We ran PBEsol on HfTi2TaO8 (Pm) and found that its E_f is -3.1 eV/atom.

We ran PBE on rhombohedral Al2ScLaO6 (R32) and found that its E_f is -3.2 eV/atom.

We ran PET-MAD-S 1.6+D3(BJ) (machine-learned potential) on monoclinic ScInN2 (C2/m) and found that its E_f is -1.1 eV/atom.

When trigonal Hg3S2Se (P3m1) is calculated with PBE+D3(BJ) (remark: doubtful: it includes the strain energy of another functional's geometry), the E_f is -0.2 eV/atom.